Zr₄Ta₃Nb₄VN₄ (I4mm) | DFT (r2SCAN) | density: 9.510 g/cm3 | average nearest-neighbour interatomic distance: 2.312 Å | unit-cell parameter a: 4.666 Å | c: 22.23 Å | average nearest-neighbor distance for tantalum atoms: 2.331 Å | average nearest-neighbor distance for vanadium atoms: 2.788 Å
VMo2 (P21/m) | DFT (PBEsol) | bulk elastic modulus: 255 GPa
Ga₇P₂Sb₅ (Cm), zinc on the gallium site (ZnGa) (site 1 of 7), sublattice concentration 1/21 | DFT (PBEsol) | substitution energy E_sub: 0.47 eV
Y3AsS2 (P-3m1), (10-10) surface, 10.2 Å film | SOGGA | work function φ: 3.36 eV